{"formula": "Ga4Ni6Sr", "sg": "P-6m2, No. 187", "xc": "DFT-r2SCAN", "σ_abs/V for a small spherical nanoparticle in water at λ = 400–700 nm [μm²/μm³]": 21, "σ_abs/V for a small spherical nanoparticle in water at λ = 700–1350 nm [μm²/μm³]": 5.0}
{"formula": "InZn2Pd5", "sg": "I4/mmm, No. 139", "xc": "DFT-r2SCAN", "σ_abs/V for a small spherical nanoparticle in water at λ = 400–700 nm [μm²/μm³]": 21, "σ_abs/V for a small spherical nanoparticle in water at λ = 700–1350 nm [μm²/μm³]": 4.8}
{"formula": "Tl3Eu", "sg": "Pm-3m, No. 221", "xc": "DFT-r2SCAN", "σ_abs/V for a small spherical nanoparticle in water at λ = 400–700 nm [μm²/μm³]": 20, "σ_abs/V for a small spherical nanoparticle in water at λ = 700–1350 nm [μm²/μm³]": 2.2}
{"formula": "Y8P3OS4", "sg": "R-3m, No. 166", "xc": "DFT-r2SCAN", "σ_abs/V for a small spherical nanoparticle in water at λ = 400–700 nm [μm²/μm³]": 27, "σ_abs/V for a small spherical nanoparticle in water at λ = 700–1350 nm [μm²/μm³]": 16}
{"formula": "AgZnIn", "sg": "P3m1", "xc": "DFT-r2SCAN", "σ_abs/V for a small spherical nanoparticle in water at λ = 400–700 nm [μm²/μm³]": 6.4, "σ_abs/V for a small spherical nanoparticle in water at λ = 700–1350 nm [μm²/μm³]": 2.0}
{"formula": "Cu7Sr2", "sg": "R-3m, No. 166", "xc": "DFT-r2SCAN", "σ_abs/V for a small spherical nanoparticle in water at λ = 400–700 nm [μm²/μm³]": 28, "σ_abs/V for a small spherical nanoparticle in water at λ = 700–1350 nm [μm²/μm³]": 3.7}
{"formula": "Ga4RuY", "sg": "Pmma, No. 51", "xc": "DFT-r2SCAN", "σ_abs/V for a small spherical nanoparticle in water at λ = 400–700 nm [μm²/μm³]": 12, "σ_abs/V for a small spherical nanoparticle in water at λ = 700–1350 nm [μm²/μm³]": 4.3}
{"formula": "AlCu4Mg", "sg": "F-43m, No. 216", "xc": "DFT-r2SCAN", "σ_abs/V for a small spherical nanoparticle in water at λ = 400–700 nm [μm²/μm³]": 16, "σ_abs/V for a small spherical nanoparticle in water at λ = 700–1350 nm [μm²/μm³]": 5.4}